DFT results

DFT-PBEsol predicts that site-exchange disorder in TiAl3 (I4/mmm) (D0₂₂-type, Bragg-Williams order parameter 0.00, ordered: 1, random: 0) (remark: a cell changed shape, which a film might not allow) has a typical nearest-neighbour Ti–Ti separation of 2.80 Å, a typical interatomic distance from titanium to the closest aluminum atom of 2.75 Å and a typical nearest-neighbour Al–Al separation of 2.78 Å.
DFT-PBEsol predicts that randomly distributed substitutional Ti on Si sites in TiSi2 (Fddd) (concentration 18% on the silicon sublattice, 11.9 per 100 sites overall) (remark: a cell changed shape, which a film might not allow) has a typical nearest-neighbour Ti–Ti separation of 2.69 Å, a typical interatomic distance from titanium to the closest silicon atom of 2.55 Å and a typical nearest-neighbour Si–Si separation of 2.54 Å.
DFT-PBEsol predicts that randomly distributed substitutional Ti on Hf sites in HfN (Fm-3m) (concentration 24% on the hafnium sublattice, 12.0 per 100 sites overall) has a typical nearest-neighbour Ti–Ti separation of 3.04 Å, a typical interatomic distance from titanium to the closest hafnium atom of 3.06 Å, a typical interatomic distance from titanium to the closest nitrogen atom of 2.16 Å, a typical nearest-neighbour Hf–Hf separation of 3.10 Å, a typical interatomic distance from hafnium to the closest nitrogen atom of 2.20 Å and a typical nearest-neighbour N–N separation of 3.10 Å.
DFT-PBEsol predicts that randomly placed Ti atoms on Al sites in Al2Ti (Cmmm) (6.2 per 100 lattice sites, or 9% of the Al sites) has a typical nearest-neighbour Ti–Ti separation of 2.82 Å, a typical interatomic distance from titanium to the closest aluminum atom of 2.73 Å and a typical nearest-neighbour Al–Al separation of 2.75 Å.
DFT-PBEsol predicts that randomly distributed substitutional Al on Ti sites in AlTi (P4/mmm) (concentration 12% on the titanium sublattice, 5.9 per 100 sites overall) has a typical nearest-neighbour Ti–Ti separation of 2.78 Å, a typical interatomic distance from titanium to the closest aluminum atom of 2.76 Å and a typical nearest-neighbour Al–Al separation of 2.77 Å.